Simulation summary

formula & case & method & remark & result \\
\hline
substitutional Ga on the Ti site at the (101)-oriented head-to-tail 90° domain wall of tetragonal PbTiO₃ & charge -1, defect at (0.5, 0.5, 0.5) of the non-polar parent's cell, one defect per 89 Å² of wall & r2SCAN+rVV10 & not checked against measurements; the periodic cell distorts the wall's potential step; uncorrected for its images' field, which can attract the wall & binding energy to the wall (positive if they attract) 0.080 eV; size of its energy difference between the two domains 0.000 eV \\
substitutional N on the O site at the (101)-oriented head-to-tail 90° domain wall of tetragonal PbTiO₃ & charge -1, defect at (0, 0.5, 0.5) of the non-polar parent's cell, one defect per 89 Å² of wall & HSE06 on r2SCAN+rVV10 geometries & not checked against measurements; the periodic cell distorts the wall's potential step; uncorrected for its images' field, which can attract the wall & binding energy to the wall (positive if they attract) 0.120 eV; size of its energy difference between the two domains 0.036 eV \\
Gd in place of Hf paired with a vacancy of O at the 180° domain wall on (100) in polar orthorhombic (Pca21) HfO2 & with the tetragonal pattern reversed and the polar layers in register, charge +1, defect at (0, 0, 0) and (0.25, -0.25, 0.25) of the non-polar parent's cell, 3-fold O site, one defect per 51 Å² of wall & PBEsol on r2SCAN+rVV10 geometries & not checked against measurements; the wall slides freely from some places; uncorrected for its images' field, which can attract the wall & binding energy to the wall (positive if they attract) 1.294 eV \\